At the DFT (r2SCAN) level, Ag4SiGeS6 (space group Cm) (at 6 GPa) shows a hole effective mass (harmonic mean over directions) of 0.825 m0.